DFT results

- OH-terminated amorphous SiO2 (4.1 OH nm⁻²), C atom (in a molecule with no bond to the surface; bonded to 2 H, C and Ga; one of 3 alike) of intact adsorbed GaEt3, adsorbate coverage of 0.69 per nm²: r²SCAN on r²SCAN+rVV10 geometries (remark: one small patch, and a learned potential made the glass; the surface is metastable, as it has a lower form) ground-state partial charge on C from Bader analysis -0.36 e, Q_Bader of C (final state, incl. core-hole charge) -1.15 e, Bader electrons gained by the adsorbate upon core-hole creation (overestimates the charge transfer) 0.07, peak-to-peak variation of the initial-state carbon 1s shift among like atoms 0.30 eV
- non-crystalline In–Ga–Zn oxide with [In]:[Ga]:[Zn] = 1:2:1, Zn atom (bonded to 4 O at 1.93 to 2.05 Å), defect-free quenched configuration #3: r²SCAN with semicore states (remark: such values missed their lab check; a learned potential made the glass) ⁶⁷Zn quadrupolar coupling constant C_Q 15.4 MHz
- amorphous InZnO_x (In/Zn = 1/3), In atom (bonded to 5 O; 3.88 Å from the defect) at an O vacancy holding one H (charge -1; as H on metal; the missing O was bonded to 1 In and 3 Zn; nearest metals In at 1.4 Å, Zn at 1.8 Å, Zn at 2.1 Å, Zn at 2.7 Å and Zn at 3.3 Å): HSE06 on r²SCAN geometries (remark: such values missed their lab check, which had only other elements; a learned potential made the glass; it may ionize in a larger cell; metals trap two of the electrons, and in HSE06 such forms are almost never as stable as charge +1) indium-115 quadrupolar coupling C_Q -232 MHz
- (0001)-oriented graphite, one impact of a neutral 5 eV Ar atom, 45° off-normal incidence, aimed along a line 1.26 Å from one top-layer C atom and 0.43 Å from another, substrate temperature 0 K, at the instant of maximum force on the projectile: r2SCAN meta-GGA (remark: not checked against measurements; one trajectory, not a mean) potential energy relative to the slab at rest and the projectile at infinity 1.71 eV
- the gas-phase dissociative ionization e⁻ + PbF4 → PbF3 + F⁺ + 2 e⁻: B2GP-PLYP-D3(BJ)//ωB97X-D3(BJ) (remark: not checked against measurements) thermodynamic threshold energy at 0 K 20.33 eV
- β-Si3N4(0001) (6.0 NH2/nm², 6.0 NH/nm²), C atom (in C6H18HfN3; bonded to 3 H and C; one of 2 alike) of the adsorbed product of the step N-Hf(NEtMe)3* + NH3 → N-Hf(NH2)(NEtMe)2* + HNEtMe (earlier: Hf(NEtMe)4 binds at N-H and loses NEtMe as HNEtMe), adsorbate coverage of 0.67 per nm²: HSE06 ΔSCF on r²SCAN+rVV10 geometries (remark: its lab check passed, but had no case like this; the product may have lower forms) EB(C 1s) (adsorbate-free surface E_vac = 0, calibrated to one experimental line) 288.51 eV
- non-crystalline In–Ga–Zn oxide with [In]:[Ga]:[Zn] = 2:1:1, O atom (bonded to 2 In and 2 Zn at 1.91 to 2.28 Å), defect-free quenched configuration #1: HSE06 on r²SCAN geometries (remark: such values missed their lab check; a learned potential made the glass; the sign means little, as η is near 1) ¹⁷O QCC (C_Q) -2.28 MHz
- tantalum nitride [P-6m2, #187], WC structure, uniaxial tensile stress along [0001] superimposed on a constant 8 GPa hydrostatic pressure, stress and strain measured from the pressurized state: RPBE (remark: not checked against measurements; in r2SCAN an instability sets in before the peak) ideal tensile strength σ_ideal at the first Cauchy stress maximum 115.6 GPa, nominal tensile strain at the stress maximum 32.5 %
- bare α-Al2O3(0001), ordered monolayer of the carboxylic acid C9H18O2 (R-COOH → RCOO* + H*, R = octyl, H* on a surface anion), 3.41 molecules per nm², 2 per cell: rev-vdW-DF2 (remark: not checked against measurements) SAM formation energy per molecule vs the unfunctionalized surface and gas-phase precursor (negative if exothermic) -2.86 eV, area-normalised energy of reaction between the uncoated substrate and the vapour (negative when exothermic) -9.7 eV/nm²
- Co(iPr-dad) adsorbed on Co/Si-terminated CoSi2(110), iPr-dad: 1,4-diisopropyl-1,4-diazabutadiene: rev-vdW-DF2 total net Bader charge summed over the adsorbate atoms -1.24 e, adsorbate-induced work function change, one adsorbate per 1.62 nm² -0.94 eV, largest harmonic frequency of the adsorbed species 3018 1/cm
- adsorbed PH3 on clean AlN(10-10), undissociated, 1.08 molecules/nm²: HSE06-D3//r²SCAN+rVV10 (remark: not checked against measurements) energy of adsorption, negative when adsorption is favorable -1.27 eV
- EtSH adsorbed on fluorinated bixbyite In2O3(111), with 3.4 bridging F per nm², undissociated, 0.56 molecules/nm²: RPBE-D3//r²SCAN+rVV10 (remark: not checked against measurements) energy of adsorption, negative when adsorption is favorable -0.98 eV